{"compound": "HfSe2", "space_group": "C2/m", "method": "PET-OMat-S+D3(BJ) (machine-learned potential)", "Voigt–Reuss–Hill shear modulus [GPa]": 15.81, "polycrystalline Young's modulus (Hill) [GPa]": 40.85, "polycrystalline Poisson's ratio ν (Hill average)": 0.291}
{"compound": "InGa5TeSe5", "system": "neutral Se monovacancy (V_Se) (site 1 of 5) in a sheet, 36-atom supercell, referenced to the pure elements", "method": "r²SCAN+rVV10", "formation enthalpy [eV]": 2.79}
{"compound": "Y2Pt2Sn", "space_group": "P4/mbm", "method": "r2SCAN meta-GGA", "lattice parameter a [Å]": 7.717, "unit-cell edge length c [Å]": 3.693, "density [g/cm^3]": 10.37, "mean nearest-neighbour (NN) spacing [Å]": 2.873, "average distance from Sn to its 14 nearest neighbors [Å]": 3.339}
{"compound": "ScIn4N5", "system": "slab cut parallel to the (100) plane, around 7 Å thick, {310} surface in the parent cubic setting, substitutional Al on the outermost In sites", "method": "DFT (PBEsol)", "mean nearest-neighbour (NN) spacing [Å]": 2.067, "vertical height h between the lowest and highest atoms [Å]": 7.425, "distance from a substituted site to the nearest host atom in the film [Å]": 1.911}